We ran r2SCAN+D3(BJ) on Ga₄Al₃N₅AsP [Cm] (remark: doubtful: it includes the strain energy of another functional's geometry) and found that its energy of mixing from Ga4Al3N5P2 and Ga4Al3N5As2 in the Cm structure is 1.890 meV/atom.